amorphous Al36La36Ta28 oxide
functional: HSE06
remark: a learned potential made the glass
computed gap with tail states: 5.17 eV

melt-quenched amorphous Hf₀.₅₁Al₀.₃₄Ti₀.₁₅Ox
functional: r2SCAN
remark: a learned potential made the glass
static dielectric constant: 17.6

amorphous Hf50Lu39Si11 oxide
functional: r²SCAN with HSE06's shift
remark: a learned potential made the glass
computed Tauc gap: 5.61 eV
refractive index at 633 nm: 1.995

melt-quenched amorphous Hf₀.₅₉Ti₀.₂₉Y₀.₁₂Ox
functional: r2SCAN
remark: a learned potential made the glass
static dielectric constant: 20.8

amorphous Sb50Si10P8Te32
functional: r²SCAN with HSE06's shift
remark: a learned potential made the glass
refractive index at 1550 nm: 5.050

melt-quenched amorphous gallium zinc indium oxide (Zn/(Ga+Zn+In) = 0.19, In/(Ga+Zn+In) = 0.12)
functional: r²SCAN+rVV10
remark: a learned potential made the glass
density: 5.504 g/cm³
Young's modulus: 110 GPa
mean coordination of the cations: 4.67
mean bond length: 1.949 Å
formation energy: -1.90 eV/atom

a-Fe₀.₄₅Co₀.₂₈Al₀.₁₅Zr₀.₁₂
functional: r2SCAN
remark: a learned potential made the glass
density: 7.114 g/cm³
mean coordination: 12.5
mean bond length: 2.655 Å
formation energy: -0.0748 eV/atom

melt-quenched amorphous B₀.₆₈Na₀.₁₇P₀.₁₅Ox
functional: r²SCAN with HSE06's shift
remark: a learned potential made the glass
computed Tauc gap: 7.50 eV
refractive index at 633 nm: 1.514

amorphous Al70Mg14B8Si8 oxide
functional: r²SCAN+rVV10
remark: a learned potential made the glass
density: 2.965 g/cm³
Young's modulus: 121 GPa
mean coordination of the cations: 4.40
mean bond length: 1.802 Å
formation energy: -3.10 eV/atom

melt-quenched amorphous Si₀.₇La₀.₃Ox
functional: r2SCAN
remark: a learned potential made the glass
formation energy: -3.16 eV/atom

melt-quenched amorphous Zn₀.₆Ga₀.₂₃Hf₀.₁₇Ox
functional: r²SCAN with HSE06's shift
remark: a learned potential made the glass
refractive index at 633 nm: 1.988

melt-quenched amorphous Si₀.₆₅Al₀.₁₈Ca₀.₁₇Ox
functional: r2SCAN
remark: a learned potential made the glass
static dielectric constant: 6.13

melt-quenched amorphous Te₀.₃₆S₀.₂₇Sb₀.₂Ge₀.₁₇
functional: r²SCAN with HSE06's shift
remark: a learned potential made the glass
refractive index at 1550 nm: 3.483

amorphous Sb32Ge25Ga13S30
functional: r²SCAN with HSE06's shift
remark: a learned potential made the glass
refractive index at 1550 nm: 4.330

melt-quenched amorphous Zn₀.₇₁Ge₀.₁₅W₀.₁₄Ox
functional: r²SCAN with HSE06's shift
remark: a learned potential made the glass
computed Tauc gap: 3.47 eV
refractive index at 633 nm: 1.969

melt-quenched amorphous Se₀.₆₅Sb₀.₂Ge₀.₁₅
functional: r²SCAN+rVV10
remark: a learned potential made the glass
density: 4.695 g/cm³
Young's modulus: 17.7 GPa
mean coordination: 2.55
mean bond length: 2.505 Å
formation energy: -0.191 eV/atom